DFT results

derived from the RPA on formation and cohesion (on PBEsol's orbitals) run on beta-NaFeO2-type ZnGeN2 finished: ΔEf per N atom (RPA) = -0.57 eV
derived from the RPA on formation and cohesion (on PBEsol's orbitals) run on Ca3VN3 (space group Cmcm) finished: ΔEf per N atom (RPA) = -2.56 eV
derived from the RPA on formation and cohesion (on PBEsol's orbitals) run on orthorhombic Zn2VN3 (space group Cmc2_1) finished: ΔEf per N atom (RPA) = -0.77 eV
derived from the RPA on formation and cohesion (on PBEsol's orbitals) run on Sr2AuN (space group Cmcm) finished: ΔEf per N atom (RPA) = -2.65 eV